Ca3InAs2N (Immm); HSE06+SOC; intrinsic carrier concentration n_i at room temperature: 7.3e+17 cm^-3; intrinsic carrier concentration n_i at T = 600 K: 3.6e+18 cm^-3; intrinsic carrier concentration n_i at T = 900 K: 1.1e+19 cm^-3
Bi2O2Se (C2/c); r2SCAN+SOC (remark: The undoped crystal's own electrons and holes change the coefficient by 10 μV/K or more up to 10¹⁸ per cm³ at 900 K, and the second set's often at heavier doping and lower temperature too. Those values hang on the gap, and on giving electrons and holes the same relaxation time. r2SCAN usually makes a gap too narrow. HSE06 gives these bands a gap of 1.41 eV); intrinsic carrier concentration n_i at T = 600 K: 3.1e+15 cm^-3; intrinsic carrier concentration n_i at T = 900 K: 2.3e+17 cm^-3
fluorite-type UN2; r2SCAN+SOC (remark: The undoped crystal's own electrons and holes change the coefficient by 10 μV/K or more up to 10¹⁸ per cm³ at 600 K and up to 10²⁰ at 900 K, and the second set's often at heavier doping and lower temperature too. Those values hang on the gap, and on giving electrons and holes the same relaxation time. r2SCAN usually makes a gap too narrow. HSE06 gives these bands a gap of 1.35 eV); intrinsic carrier concentration n_i at T = 600 K: 7.1e+17 cm^-3; intrinsic carrier concentration n_i at T = 900 K: 1.7e+19 cm^-3
Ag2CdSnS4 (Pm); HSE06+SOC; intrinsic carrier concentration n_i at room temperature: 2e+15 cm^-3; intrinsic carrier concentration n_i at T = 600 K: 4e+17 cm^-3; intrinsic carrier concentration n_i at T = 900 K: 3.3e+18 cm^-3
InIrSe3 (R-3); r2SCAN+SOC (remark: The undoped crystal's own electrons and holes change the coefficient by 10 μV/K or more up to 10¹⁸ per cm³ at 300 K, up to 10²⁰ at 600 K and up to 10²⁰ at 900 K, and the second set's often at heavier doping and lower temperature too. Those values, of which some even have their sign reversed, hang on the gap, and on giving electrons and holes the same relaxation time. r2SCAN usually makes a gap too narrow. HSE06 gives these bands a gap of 0.73 eV); intrinsic carrier concentration n_i at room temperature: 5.9e+16 cm^-3; intrinsic carrier concentration n_i at T = 600 K: 3.3e+18 cm^-3; intrinsic carrier concentration n_i at T = 900 K: 1.9e+19 cm^-3
Cu4HfTe4 (I-42m); r2SCAN+SOC (remark: The undoped crystal's own electrons and holes change the coefficient by 10 μV/K or more up to 10¹⁸ per cm³ at 900 K, and the second set's often at heavier doping and lower temperature too. Those values hang on the gap, and on giving electrons and holes the same relaxation time. r2SCAN usually makes a gap too narrow. HSE06 gives these bands a gap of 1.88 eV); intrinsic carrier concentration n_i at T = 900 K: 7.4e+16 cm^-3
Ag3CuIn4Te8 (P-4); HSE06+SOC; intrinsic carrier concentration n_i at T = 600 K: 5.2e+15 cm^-3; intrinsic carrier concentration n_i at T = 900 K: 1.3e+17 cm^-3
BaAg2SiSe4 (I222); r2SCAN+SOC (remark: The undoped crystal's own electrons and holes change the coefficient by 10 μV/K or more up to 10¹⁸ per cm³ at 900 K, and the second set's often at heavier doping and lower temperature too. Those values hang on the gap, and on giving electrons and holes the same relaxation time. r2SCAN usually makes a gap too narrow. HSE06 gives these bands a gap of 1.23 eV); intrinsic carrier concentration n_i at T = 600 K: 8.1e+15 cm^-3; intrinsic carrier concentration n_i at T = 900 K: 1.9e+17 cm^-3
HgGa2Se2 (R-3m); r2SCAN+SOC; intrinsic carrier concentration n_i at T = 900 K: 1.2e+16 cm^-3
BeSiAsP (Cc); HSE06+SOC; intrinsic carrier concentration n_i at T = 900 K: 2.9e+15 cm^-3
Ag2HgSnTeSe3 (Cm); HSE06+SOC; intrinsic carrier concentration n_i at room temperature: 1.5e+16 cm^-3; intrinsic carrier concentration n_i at T = 600 K: 5.9e+17 cm^-3; intrinsic carrier concentration n_i at T = 900 K: 3e+18 cm^-3
Rb2TeSe4 (C2/m); HSE06+SOC; intrinsic carrier concentration n_i at T = 900 K: 1.1e+16 cm^-3